Computed values

* PaEuAs₂ in R3̄m, rhombohedral: r²SCAN+rVV10 modulus of the arsenic nuclear quadrupole coupling e²Qq/h 7.18 MHz, highest As NQR frequency 3.59 MHz